Mg2V2O7 (magnesium vanadium oxide) in C2/m, #12
functional: SevenNet-0 (machine-learned potential)
softest optical mode frequency at q = 0 (negative if unstable): 65.50 cm-1

2H-CuAlO2 in P63/mmc, #194, Ru_Al center, 25% Ru doping
functional: r²SCAN
calculated ε(lowest unoccupied) − ε(highest occupied): 0.000 eV

In1 O4 P1 in I-4, #82
functional: HSE12s
electron band mass: 0.59 m_e

CaAg2 intermetallic in Imma, #74, Zr_Ca center, 1/8 substitution
functional: optB86b-vdW
remark: doubtful: it includes the strain energy of another functional's geometry
substitution energy: 1.70 eV

InGaAl2N4 (indium gallium aluminum nitride) in C2/m, #12
functional: r²SCAN+D4
atomic volume: 9.6 Å³ per atom

Sc3Co2Zn3 intermetallic in P31m, #157, In_Zn center, 1/9 substitution
functional: HSE06
remark: doubtful: it relaxed to a cell whose proportions differ from the given one's by over 8%
D(E) averaged from about 0.4 eV below to about 0.4 eV above EF: 0.483 states/eV per atom

PtNi2Sn4 in R-3m, neutral Pt-on-Sn antisite (10-fold site), 28-atom cell, from the pure elements
functional: r²SCAN+SOC
remark: doubtful: it includes the strain energy of another functional's geometry
ΔEf: 0.26 eV

Pb2 Se1 Sn2 Te3 in R-3m, #166
functional: r²SCAN
remark: doubtful
mh* (harmonic average over directions): 0.076 m_e